Calculated properties

| Formula | Symmetry | Theory | Surface energy [J/m²] |
|---|---|---|---|
| Ag₃Pd₂Y₃(011) surface | No. 63 | r2SCAN+rVV10 | 1.41 |